- Zn2SiO4 (amorphous), reaction Si-O + HF → Si-F + H-O of one molecule with one Si-O bond, avg. over 2 typical bond sites: r2SCAN+rVV10 (remark: barely checked against measurements; a learned potential made the glass; probably about 0.2 eV too low, to judge by coupled cluster on molecules; the search is unsure in glasses with a metal; many such bonds gave no path; the molecule may have easier ways to react; at some sites a higher saddle may lie on the way) ETS (vs. free gas + empty glass) 1.01 eV
- amorphous HfO2 with 6.7 OH per 100 Å² of surface, reaction O-H* + HfCp2Me2 → O-Hf(C5H5)Me2* + CpH (HfCp2Me2 = bis(cyclopentadienyl)dimethylhafnium) at a full inhibitor layer of bis(dimethylamino)dimethylsilane (bound by SiMe2(NMe2)2 + H* → SiC4H12N* + C2H7N; 1.7 per nm²), less one molecule per cell,, A = 1.19 nm² per cell: HSE06-D3(BJ)//r2SCAN+rVV10 (remark: not checked against measurements; from a constrained structure, not a true saddle; one patch of a glass that a learned potential made) apparent activation energy relative to the separated reactants 0.51 eV, activation barrier relative to the adsorbed state 1.95 eV, ETS(inhibited) − ETS(uninhibited), each at its best site 0.64 eV
- bare TiN(100), reaction CoCp(CO)2 → Co(CO)2* + C5H5* (CoCp(CO)2 = dicarbonyl(cyclopentadienyl)cobalt), 1.16 nm² cell: optB88-vdW//r2SCAN+rVV10 (remark: r2SCAN+rVV10 missed its lab check on barriers; a higher saddle may lie on the way; a lower path may exist; the saddle may be that of another motion) apparent activation energy relative to the separated reactants -0.98 eV
- amorphous Al2O3 with 7.2 OH per 100 Å² of surface, reaction O-[C3H9Si]* + MoO2Cl2 → O-MoOCl2(O[C3H9Si])* at a full inhibitor layer of (dimethylamino)trimethylsilane (bound by SiMe3(NMe2) + H* → SiC3H9* + C2H7N; 2.7 per nm²), A = 1.11 nm² per cell: rev-vdW-DF2//r2SCAN+rVV10 (remark: not checked against measurements; one patch of a glass that a learned potential made; the slab has a lower form) apparent activation energy relative to the separated reactants 0.66 eV, activation barrier relative to the adsorbed state 1.17 eV, E(adsorbed products) − E(separated reactants) -1.08 eV
- bare Mo(110) slab, reaction Mo(CO)6 → Mo(CO)6* (between the inhibitors) at a full inhibitor layer of 2,2,6,6-tetramethyl-3,5-heptanedione (enol) (bound by Hthd → C11H19O2* + ½ H2; 1.3 per nm²), A = 1.54 nm² per cell: rev-vdW-DF2//r2SCAN+rVV10 (remark: not checked against measurements; the top may be a constrained point on the way into the layer) apparent activation energy relative to the separated reactants -0.17 eV, activation barrier relative to the adsorbed state 0.17 eV
- NH2/NH-terminated amorphous Si3N4 (4.3 NH2/nm², 4.3 NH/nm²), reaction N-H* + Hf(OtBu)4 → N-Hf(OtBu)3* + tBuOH (Hf(OtBu)4 = tetrakis(tert-butoxo)hafnium) at a full inhibitor layer of acetylacetone (enol) (bound by Hacac + NH2* → C5H7O2* + NH3; 3.4 per nm²), less one molecule per cell,, A = 1.16 nm² per cell: r2SCAN+rVV10 (remark: not checked against measurements; a higher saddle may lie on the way; its edge-sharing tetrahedra may be unusually reactive; one patch of a glass that a learned potential made; the slab has a lower form) apparent activation energy relative to the separated reactants 2.59 eV, ETS(inhibited) − ETS(uninhibited), each at its best site 3.57 eV
- model native oxide of Mo: a-MoO3, 4.1 OH nm⁻², reaction Ru(dmbd)(CO)3 → Ru(dmbd)(CO)2* + CO (Ru(dmbd)(CO)3 = tricarbonyl(2,3-dimethylbutadiene)ruthenium), A = 1.46 nm² per cell: rev-vdW-DF2//r2SCAN+rVV10 (remark: r2SCAN+rVV10 missed its lab check on barriers; an approximate top, which may be no true saddle; its electronic state is in doubt; one patch of a glass that a learned potential made) apparent activation energy relative to the separated reactants 0.28 eV
- bare Ru(0001), reaction Hf(NMe2)4 → C8H23HfN4* + H* (by C-H scission; Hf(NMe2)4 = tetrakis(dimethylamido)hafnium) at a full inhibitor layer of butanethiol (bound by BuSH → C4H9S* + ½ H2; 5.7 per nm²), less one molecule per cell,, 1.57 nm² cell: rev-vdW-DF2//r2SCAN+rVV10 (remark: not checked against measurements; an unconfirmed saddle) apparent activation energy relative to the separated reactants 1.85 eV, activation barrier relative to the adsorbed state 2.45 eV, ETS(inhibited) − ETS(uninhibited), each at its best site 4.68 eV
- hydroxylated monoclinic ZrO2(-111), with 4.5 bridging OH per nm², reaction O-H* + HfCl4 → O-HfCl3* + HCl at a full inhibitor layer of ethanol (bound by EtOH + OH* → C2H5O* + H2O; 4.5 per nm²), less one molecule per cell,, 1.33 nm² cell: ωB97M-V//r2SCAN+rVV10 (remark: not checked against measurements; from a constrained structure, not a true saddle; the true top may be higher) apparent activation energy relative to the separated reactants -2.45 eV, activation barrier relative to the adsorbed state 0.88 eV, ETS(inhibited) − ETS(uninhibited), each at its best site -0.04 eV
- bare Cu(111) slab, reaction [C6H12S]H* + RuO4 → [C6H12S]ORuO2(OH)* at a full inhibitor layer of hexanethiol (bound by HexSH → C6H13S* + ½ H2; 6.1 per nm²), A = 1.48 nm² per cell: optB88-vdW//r2SCAN+rVV10 (remark: not checked against measurements; the top may be a constrained point on the way into the layer) apparent activation energy relative to the separated reactants 0.99 eV
- a-SiC:H with 42 at.% H (modeled as Si40C44H60), reaction Si-C + NH3 → Si-NH2 + H-C of one molecule with one Si-C bond, single typical site, bond length 1.9 Å, first shell of target Si: 4 C, of leaving C: 2 H and 2 Si, angles to the bond at C: 106°, 108°, 109°: r2SCAN+rVV10 (remark: barely checked against measurements; the glass is a bond-switching model; probably about 0.2 eV too low, to judge by coupled cluster on molecules) ETS (vs. free gas + empty glass) 3.62 eV, barrier to reaction from the molecule's energetically most favourable state beside the bond 3.66 eV
- SiO2 (amorphous, Si:OH = 6:1, model formula Si36O75H6), reaction Si-O + NH3 → Si-NH2 + H-O of one molecule with one Si-O bond, for one representative 1.61 Å Si–O bond, attacked Si coordinated by 4 O, leaving O by 2 Si, Si–O–Si angle 134°: rev-vdW-DF2 on r2SCAN+rVV10 geometries (remark: barely checked against measurements; the glass is a bond-switching model; probably about 0.2 eV too low, to judge by coupled cluster on molecules) ETS (vs. free gas + empty glass) 1.70 eV, barrier to reaction from the molecule's energetically most favourable state beside the bond 2.03 eV
- amorphous SiO2 with 4.1 OH per 100 Å² of surface, reaction O-H* + WCl5 → O-WCl4* + HCl, A = 1.45 nm² per cell: HSE06-D3(BJ)//r2SCAN+rVV10 with a ωB97M-V cluster correction (remark: r2SCAN+rVV10 missed its lab check on barriers; a lower path may exist; one patch of a glass that a learned potential made; the saddle may be that of another motion; the slab has a lower form) apparent activation energy relative to the separated reactants -0.67 eV
- a-SiBCN containing 8 at.% H (Si28B24N54C8H10 cell), reaction B-N + NH3 → B-NH2 + H-N of one molecule with one B-N bond, one representative 1.58 Å bond forming angles of 103°, 106° and 136° at N, with 3 N ligands on the attacked B and 3 B and 1 Si on the leaving N: PBE0-D3(BJ) on r2SCAN+rVV10 geometries (remark: barely checked against measurements; the glass is a bond-switching model; this glass's gap and easiest reactions may be those of defects; probably about 0.2 eV too low, to judge by coupled cluster on molecules) ETS (vs. free gas + empty glass) 1.60 eV
- bare W(110) slab, reaction Mo(NMe2)4 → C8H23MoN4* + H* (by C-H scission; Mo(NMe2)4 = tetrakis(dimethylamido)molybdenum) at a full inhibitor layer of aniline (bound by aniline → C6H6N* + ½ H2; 2.0 per nm²), A = 1.48 nm² per cell: rev-vdW-DF2//r2SCAN+rVV10 (remark: not checked against measurements; an unconfirmed saddle) apparent activation energy relative to the separated reactants -0.21 eV, activation barrier relative to the adsorbed state 0.62 eV, ETS(inhibited) − ETS(uninhibited), each at its best site 3.61 eV
- Cu2O(100) with 5.6 bridging OH/nm² (model of native copper oxide), reaction [C4H9S]* + Ru(EtCp)2 → EtCp* + [C4H9S]Ru(EtCp) (Ru(EtCp)2 = bis(ethylcyclopentadienyl)ruthenium) at a full inhibitor layer of butanethiol (bound by BuSH + OH* → C4H9S* + H2O; 5.6 per nm²), less one molecule per cell,, A = 1.43 nm² per cell: r2SCAN+rVV10 (remark: not checked against measurements; a structure isn't fully relaxed; a surface atom is drawn up, over an unknown barrier; from a constrained structure, not a true saddle) apparent activation energy relative to the separated reactants 4.28 eV, activation barrier relative to the adsorbed state 4.99 eV
- amorphous Na2Si2O5, reaction Na-O + H2O → Na-OH + H-O of one molecule with one Na-O bond, at one 2.33 Å bond picked as typical, with the attacked Na bonded to 5 O, and the leaving O to 1 Si and 3 Na at angles of 94°, 101° and 113° to the bond: rev-vdW-DF2 on r2SCAN+rVV10 geometries (remark: barely checked against measurements; a learned potential made the glass; other bonds change too; probably about 0.2 eV too low, to judge by coupled cluster on molecules; the search is unsure in glasses with a metal; the attacked bond doesn't fully break) ETS (vs. free gas + empty glass) 0.80 eV, barrier to reaction from the molecule's energetically most favourable state beside the bond 1.42 eV
- bare Co(0001) slab, reaction Mo(C6H6)2 → Mo(C6H6)* + C6H6*, A = 0.84 nm² per cell: RPBE//r2SCAN+rVV10 (remark: r2SCAN+rVV10 missed its lab check on barriers; a higher saddle may lie on the way; a structure isn't fully relaxed; crowded by its periodic images; the saddle covers only part of the step) apparent activation energy relative to the separated reactants 1.34 eV
- P2O5-SiO2 glass with an atomic ratio Si:P of 8:1 (model composition Si32P4O74), reaction P-O + H2 → P-H + H-O of one molecule with one P-O bond, min. found across such bonds: rev-vdW-DF2 on r2SCAN+rVV10 geometries (remark: barely checked against measurements; the glass is a bond-switching model; probably about 0.2 eV too low, to judge by coupled cluster on molecules; a higher saddle may lie on the way; the H passes by way of another atom) ETS (vs. free gas + empty glass) 2.03 eV
- amorphous Ta2O5 with 4.7 OH per nm², reaction [C6H5N]H* + Ru(EtCp)2 → [C6H5N]Ru(EtCp)* + EtCpH (Ru(EtCp)2 = bis(ethylcyclopentadienyl)ruthenium) at a full inhibitor layer of aniline (bound by aniline + OH* → C6H6N* + H2O; 3.9 per nm²), 1.27 nm² cell: optB88-vdW//r2SCAN+rVV10 (remark: not checked against measurements; a higher saddle may lie on the way; a spectator ligand has slipped on or left its metal; an unconfirmed saddle; one patch of a glass that a learned potential made; the slab has a lower form) apparent activation energy relative to the separated reactants 2.78 eV, activation barrier relative to the adsorbed state 3.76 eV